## rutile tin dioxide, Ir_Sn center, charge +1, spin 1, about D2h symmetry, nucleus: Sn with 6 O at 2.05 to 2.15 Å, 3.73 Å from the atom with the most spin, mean of 4 alike
hybrid DFT (HSE06) results
remark: the isotropic part lacks core polarization
a_iso(¹¹⁹Sn): 5.11 MHz
anisotropic ¹¹⁹Sn hyperfine coupling constant b (A∥ = a + 2b): -1.85 MHz